Calculated properties

Crystal & Space group & System & Functional & Remark & Result \\
\hline
Co$_{5}$Ga$_{3}$Sn$_{2}$ & P2$_{1}$/m & neutral Co-on-Sn antisite (11-fold site), simulation box of 40 atoms & DFT (r2SCAN) & - & near-E$_{F}$ spin polarization -48.12 %; maximum spin magnetic moment on a single atom 2.004 μ_B \\
V$_{2}$IrC & - & film with its surfaces parallel to the (11$\bar{2}$0) planes, ca. 7 Å thick, in the ordered crystal's own setting, outermost Ir sites occupied by Co & DFT (r2SCAN) & doubtful & near-E$_{F}$ spin polarization 21.59 %; maximum spin magnetic moment on a single atom 1.947 μ_B \\
CePdIn$_{4}$ & Cmcm & - & hybrid DFT (HSE06) & doubtful: the average over energy may be far from the value at the Fermi level itself, and can even change the other way & near-E$_{F}$ spin polarization 2.29 % \\
Sc$_{2}$Co$_{3}$Al & R$\bar{3}$m & Cd replacing Al, 1-in-4 replacement & hybrid DFT (HSE06) & - & near-E$_{F}$ spin polarization -2.22 %; net spin magnetisation per cell 17.54 μ_B; maximum spin magnetic moment on a single atom 1.948 μ_B \\
InMnTiS$_{3}$ & Cmcm & neutral In self-interstitial, simulation box of 36 atoms & BEEF-vdW & not the ground state; doubtful: the cells may be in different spin or electronic states, so their differences needn't come from the stated change & near-E$_{F}$ spin polarization -22.14 %; net spin magnetisation per cell 10.28 μ_B \\
NaCrF$_{6}$ & Fm$\bar{3}$m & Sr replacing Na, 1-in-4 replacement & r2SCAN+rVV10 & - & near-E$_{F}$ spin polarization 100 %; net spin magnetisation per cell 5 μ_B; maximum spin magnetic moment on a single atom 1.226 μ_B \\
Mn$_{4}$RhAu$_{3}$Sb$_{4}$ & P$\bar{4}$3m & - & DFT-LDA & doubtful & near-E$_{F}$ spin polarization -12.84 % \\
Fe$_{6}$NiGaN$_{2}$ & Fm$\bar{3}$m & neutral Ni-on-Ga antisite, simulation box of 40 atoms & SOGGA & doubtful: the result may owe much to the strain of another method's geometry & near-E$_{F}$ spin polarization -44.04 %; net spin magnetisation per cell 54.2 μ_B; maximum spin magnetic moment on a single atom 2.209 μ_B \\
ScNiCu & I4mm & Mn replacing Cu, 1-in-9 replacement & hybrid DFT (HSE06) & - & near-E$_{F}$ spin polarization 16.02 %; net spin magnetisation per cell 8.729 μ_B; maximum spin magnetic moment on a single atom 4.275 μ_B \\
Gd$_{3}$CI$_{3}$ & P2$_{1}$/m & Zr replacing Gd (3-fold site), 1-in-12 replacement & DFT (PBEsol) & - & near-E$_{F}$ spin polarization -72.29 %; net spin magnetisation per cell 77.34 μ_B; maximum spin magnetic moment on a single atom 6.945 μ_B \\
RhCo & I4$_{1}$/amd & (110)-oriented surface, 5.1 Å thin film & r2SCAN+rVV10 & doubtful & near-E$_{F}$ spin polarization -62.13 % \\
Ru3Rh2Co5 & P3m1 & Au substituting for Co (site 3 of 5), 20% Au & DFT (PBEsol) & - & near-E$_{F}$ spin polarization 0.74 %; maximum spin magnetic moment on a single atom 1.744 μ_B \\
MnPt2Zn8 & Immm & (010) surface, 10.5 Å film & DFT (r2SCAN) & not the ground state; doubtful & near-E$_{F}$ spin polarization -5.92 % \\
VRuMo2O10 & P4 & neutral O vacancy (next to 1 V), 28-atom cell & hybrid DFT (HSE06) & doubtful & near-E$_{F}$ spin polarization 79.27 %; net spin magnetisation per cell 4 μ_B \\
Mn5Ga6 & Immm & (001) surface, 5.9 Å film & hybrid DFT (HSE06) & doubtful & near-E$_{F}$ spin polarization -34.04 % \\
Ba$_{2}$TaNbO$_{6}$ & Fm$\bar{3}$m & Fe replacing Ta, 1-in-4 replacement & SCAN+rVV10 & - & near-E$_{F}$ spin polarization -22.38 %; maximum spin magnetic moment on a single atom 3.627 μ_B \\
ZrVTe$_{4}$ & P2/m & - & r2SCAN+D3(BJ) & - & near-E$_{F}$ spin polarization 44.25 %; maximum spin magnetic moment on a single atom 1.833 μ_B \\
CaHf4S8 & R-3m & Mo substituting for Hf (site 1 of 2), 1 in 8 & DFT (r2SCAN) & - & near-E$_{F}$ spin polarization -24.34 % \\
GdRu$_{4}$Sn$_{6}$ & I$\bar{4}$2m & Sb replacing Sn (site 1 of 2), x_Sb = 16.7% & BLYP+U & - & near-E$_{F}$ spin polarization -3.39 %; net spin magnetisation per cell 7.002 μ_B; maximum spin magnetic moment on a single atom 6.906 μ_B \\
GdTe3 & - & Se substituting for Te (6-fold site) in a sheet, 1 in 24 & HISS & doubtful & near-E$_{F}$ spin polarization 2.64 % \\
Fe$_{5}$PtPdNi$_{3}$ & Amm2 & (010)-oriented surface, 5.4 Å thin film & BLYP & doubtful & near-E$_{F}$ spin polarization -68.13 % \\
CsSmS2 & R-3m & (11-20) surface, 4.2 Å film & DFT (PBEsol) & - & near-E$_{F}$ spin polarization 100 %; maximum spin magnetic moment on a single atom 5.196 μ_B \\
Zr10FeSb5 & C2 & Ti substituting for Zr (6-fold site), 1 in 20 & hybrid DFT (HSE06) & doubtful: the cells may be in different spin or electronic states, so their differences needn't come from the stated change & near-E$_{F}$ spin polarization -5.43 %; net spin magnetisation per cell 5.824 μ_B \\
ZrNb$_{4}$Mn$_{5}$ & P4/mmm & (110)-oriented surface, 4.3 Å thin film & hybrid DFT (HSE06) & - & near-E$_{F}$ spin polarization -10.97 %; maximum spin magnetic moment on a single atom 3.406 μ_B \\